According to r2SCAN meta-GGA, orthorhombic KTi6Ru6Al2Bi2 in Pmm2, No. 25 has a V/N of 18.3 Å³/atom.

According to r2SCAN meta-GGA, ZnB12C2 in Imma has a V/N of 7.2 Å³/atom.

According to r2SCAN meta-GGA, Ba$_4$AgTa$_3$O$_{12}$ in R$\bar{3}$m has a V/N of 14.7 Å³/atom.

At the HSE06 hybrid DFT level, Lu$_3$TaO$_7$ in P1 shows a V/N of 12.5 Å³/atom.

According to r2SCAN+rVV10, KTaSe$_2$ in P6$_3$/mmc has a V/N of 22.2 Å³/atom.

According to r2SCAN meta-GGA, InGaS$_2$ in Pmn2$_1$ has a V/N of 23.1 Å³/atom.

According to r2SCAN meta-GGA, HfZr$_2$WC$_4$ in R$\bar{3}$m has a V/N of 12.1 Å³/atom.

According to r2SCAN meta-GGA, HfZr2C3 in Immm has a V/N of 12.9 Å³/atom.